Compound & Case & Method & Remark & Quadrupole coupling C_Q of ⁷¹Ga [MHz] & Field-gradient asymmetry η \\
\hline
amorphous InGaZnO4 of low density (5.24 g/cm³) & Ga atom (bonded to 4 O; 3.01 Å from the defect) at an O vacancy holding one H (charge +1; as H on metal; the missing O was bonded to 1 Ga and 2 Zn; nearest metals Ga at 1.9 Å, Zn at 2.1 Å, Zn at 2.2 Å, Zn at 3.0 Å and Ga at 3.0 Å) & r2SCAN meta-GGA & such values missed their lab check; a learned potential made the glass; includes a lasting rearrangement of the glass; the sign means little, as η is near 1 & 14.9 & 0.98 \\